Calculated properties

With PBE0-D3(BJ)//ωB97X-D3(BJ), we obtain for the gas-phase dissociative ionization e⁻ + OsH → Os + H⁺ + 2 e⁻ (remark: not checked against measurements) an Eth (thermochemical, 0 K) of 16.28 eV.
With r2SCAN+rVV10, we obtain for the etch step *InF2 + HF(g) → *InF2-F + H (on 1 O) (HF splitting its H-F bond) on fluorinated (111) facet of bixbyite-phase In2O3 with 3.4 bridge-bonded F per nm² (simulation box with 1.78 nm² in-plane area) a zero-point energy correction to the adsorption energy prior to reaction of 0.05 eV and a ZPE correction to the reaction energy (separated reactants → product) of 0.11 eV.
With PBEsol, we obtain for Mg-substituted wurtzite ZnO (50% cation-site substitution) (biaxially strained (-3%) (0001) film, single Zn24Mg24O48 SQS, coherent polarization reversal through the layered hexagonal phase) a c-axis spontaneous polarization, half the polarization change on switching of 93.9 μC cm⁻².
Calculations on the gas-phase reaction Si(iPr)Cl3 → SiHCl3 + propene with transition-state theory on r2SCAN-D4//PBE0-D3(BJ) (remark: not checked against measurements) yield a decadic logarithm of k∞ in s⁻¹ at a temperature of 200 °C of -23.0, a decadic logarithm of k∞ in s⁻¹ at a temperature of 300 °C of -16.7 and a decadic logarithm of k∞ in s⁻¹ at a temperature of 400 °C of -12.3.